1. AlCo8Ta3 (R3m), at 15 gigapascals: EAM (force field) volume 12 A^3/atom